Within RPBE, a single Co adatom on the Co_0.75Si_0.25 surface alloy on Co(0001) (alloyed in the top layer only) (remark: the added element's arrangement is assumed) is found to have a closest Co separation at the diffusion saddle point (lowest-barrier hop) of 2.22 Å, a height above the topmost atom of the clean surface at the saddle point of the lowest-barrier hop of 1.69 Å, a QTAIM (Bader) charge at the saddle point of the lowest-barrier hop of 0.09 e and an unsigned Hirshfeld spin moment of the adatom in the transition state for the easiest hop of 2.14 μB.